DFT results

With r²SCAN+rVV10, we obtain for (1-ethyl-1,4-cyclohexadiene)(ethylbenzene)ruthenium adsorbed on bare amorphous HfO2 (1.19 nm² cell) (remark: one patch of a glass that a learned potential made) a change in surface dipole moment per simulation cell upon adsorption (positive when its positive end faces outward) of 0.79 e Å, a ΔZPE for adsorption of 0.02 eV and an entropy change upon adsorption within the harmonic approximation, T = 250 °C, p = 1 bar of -205 J/(mol K).